## aqueous cleavage of the Ge-O bond of GeF3-OSi(OH)3 (a cluster model of a silicate of Ge) by acid hydrolysis with H3O⁺, 3 additional explicit H₂O, etchant at 1 mol L⁻¹, associative reaction path
PBE0-D3(BJ)/SMD//B3LYP-D4 results
remark: this method missed its lab check; the change with temperature is unreliable
log10 of the pseudo-first-order Eyring rate constant per bond in s⁻¹ at 80 °C and 1 mol/L etchant: 6.3
log10 of the pseudo-first-order Eyring rate constant per bond in s⁻¹ at 160 °C and 1 mol/L etchant: 5.4

## Ga(OH)2(H2O)–AsH2 + H2O (aqueous Ga–As cleavage, GaAs cluster model), microsolvated by 3 additional waters, hydrolysis in pure water
PBE0-D3(BJ)/SMD//B3LYP-D4 results
remark: this method missed its lab check; the change with temperature is unreliable; the metal has fewer neighbors than in many solids, so may react far more easily than its film; the metal may hold too few waters; ωB97M-V's barriers on metals are below measured ones
decadic logarithm of the Eyring–Polanyi rate per bond in s⁻¹ at 80 °C in neat water: 2.8
decadic logarithm of the Eyring–Polanyi rate per bond in s⁻¹ at 160 °C in neat water: 2.9

## the aqueous cleavage of the Si-O bond of Si(OH)3-OC2H5 (a cluster model of deposited SiO2) by water, 3 further explicit waters, in pure water, associative path
r2SCAN-D4/SMD//B3LYP-D4 results
remark: this method missed its lab check; the change with temperature is unreliable
decadic logarithm of the Eyring–Polanyi rate per bond in s⁻¹ at 80 °C in neat water: -0.7
decadic logarithm of the Eyring–Polanyi rate per bond in s⁻¹ at 160 °C in neat water: 0.0

## the aqueous cleavage of the Mo-O bond of MoO2(OH)-OMoO2OH (a cluster model of MoO3) by acid hydrolysis with H3O⁺, 2 further explicit waters, etchant at 1 mol/L, hydrolysis
r2SCAN-D4/SMD//B3LYP-D4 results
remark: this method missed its lab check; the change with temperature is unreliable; the metal has fewer neighbors than in many solids, so may react far more easily than its film; the metal may hold too few waters; ωB97M-V's barriers on metals are below measured ones; forms with a further bridge, which can be much lower, were left out
log10 of the pseudo-first-order Eyring rate constant per bond in s⁻¹ at 80 °C and 1 mol/L etchant: 4.7
log10 of the pseudo-first-order Eyring rate constant per bond in s⁻¹ at 160 °C and 1 mol/L etchant: 4.5

## wet-chemical Ge-H bond oxidation by aqueous H2SO5 in a Ge(SiH3)3-H cluster representing SiGe, extra explicit H2O: 3, etchant: 1 M and preassociated, oxidation: single-step
r2SCAN-D4/SMD//B3LYP-D4 results
remark: this method missed its lab check; the change with temperature is unreliable; B3LYP-D4 and ωB97M-V disagree, so the saddle may be misplaced; ωB97M-V's barriers for Ge and SiGe are far above those from measured etch rates
base-10 logarithm of the per-bond Eyring rate in s⁻¹ at 80 °C and a pre-associated etchant concentration of 1 mol L⁻¹: 2.2
base-10 logarithm of the per-bond Eyring rate in s⁻¹ at 130 °C and a pre-associated etchant concentration of 1 mol L⁻¹: 2.5

## the aqueous oxidation of the Si-Ge bond of SiH(OH)2-GeH3 (a cluster model of SiGe) by H2O2 with HF, 3 further explicit waters, etchant at 1 mol/L, its parts already together, multistep oxidation
PBE0-D3(BJ)/SMD//B3LYP-D4 results
remark: this method missed its lab check; the change with temperature is unreliable; ωB97M-V's barriers for Ge and SiGe are far above those from measured etch rates
base-10 logarithm of the per-bond Eyring rate in s⁻¹ at 80 °C and a pre-associated etchant concentration of 1 mol L⁻¹: 1.4

## aqueous cleavage of the Si-B bond of SiF3-BH3⁻ (a cluster model of boron-doped silicon) by water, associative reaction in pure water with 3 more waters included explicitly
r2SCAN-D4/SMD//B3LYP-D4 results
remark: this method missed its lab check; the change with temperature is unreliable
decadic logarithm of the Eyring–Polanyi rate per bond in s⁻¹ at 80 °C in neat water: -6.7
decadic logarithm of the Eyring–Polanyi rate per bond in s⁻¹ at 160 °C in neat water: -4.7

## acidic hydrolysis of Si(SiH3)3–Cl (a cluster model for Si after halogen-based etching) at its Si–Cl bond by H3O⁺ in water, direct path (no adduct), 1 extra explicit water, 1 M etchant
LC-ωPBE-D3(BJ)/SMD//B3LYP-D4 results
remark: this method missed its lab check; the change with temperature is unreliable; rough, as its top isn't a saddle; with so few waters the barrier may be far off
log10 of the pseudo-first-order Eyring rate constant per bond in s⁻¹ at 80 °C and 1 mol/L etchant: -6.0
log10 of the pseudo-first-order Eyring rate constant per bond in s⁻¹ at 160 °C and 1 mol/L etchant: -3.9

## aqueous cleavage of the Si-C bond of Si(OH)3-CH2F (a cluster model of a low-k film, as made or after a plasma) by HF2⁻, 3 additional explicit H₂O, etchant at 1 mol L⁻¹, associative reaction path
PBE0-D3(BJ)/SMD//B3LYP-D4 results
remark: this method missed its lab check; the change with temperature is unreliable; B3LYP-D4 and ωB97M-V disagree, so the saddle may be misplaced
log10 of the pseudo-first-order Eyring rate constant per bond in s⁻¹ at 80 °C and 1 mol/L etchant: -9.1

## wet-etch step in which aqueous F⁻ breaks the Sc-O bond of the Sc2O3 cluster model Sc(OH)2(H2O)-OSc(OH)2(H2O), extra explicit waters: 3, etchant: 1 M, path: new group binds to the metal first
LC-ωPBE-D3(BJ)/SMD//B3LYP-D4 results
remark: this method missed its lab check; the change with temperature is unreliable; the metal has fewer neighbors than in many solids, so may react far more easily than its film; the metal may hold too few waters; ωB97M-V's barriers on metals are below measured ones; forms with a further bridge, which can be much lower, were left out
log10 of the pseudo-first-order Eyring rate constant per bond in s⁻¹ at 80 °C and 1 mol/L etchant: 8.5

## the aqueous cleavage of the Y-O bond of Y(OH)F(H2O)-OY(OH)2(H2O) (a cluster model of Y2O3) by HF2⁻, 3 further explicit waters, etchant at 1 mol/L, a path on which the metal first binds the new group
LC-ωPBE-D3(BJ)/SMD//B3LYP-D4 results
remark: this method missed its lab check; the change with temperature is unreliable; the metal has fewer neighbors than in many solids, so may react far more easily than its film; the metal may hold too few waters; ωB97M-V's barriers on metals are below measured ones; forms with a further bridge, which can be much lower, were left out
log10 of the pseudo-first-order Eyring rate constant per bond in s⁻¹ at 80 °C and 1 mol/L etchant: 5.9

## the aqueous cleavage of the Si-O bond of Si(NH2)2(OH)-OSiH3 (a cluster model of silicon oxynitride) by F⁻ with NH4⁺, 3 further explicit waters, etchant at 1 mol/L, its parts already together, associative path
ωB97M-V/C-PCM//B3LYP-D4 results
remark: this method missed its lab check; the change with temperature is unreliable; probably overstates the barrier, as another protonated group would leave first
base-10 logarithm of the per-bond Eyring rate in s⁻¹ at 80 °C and a pre-associated etchant concentration of 1 mol L⁻¹: 1.7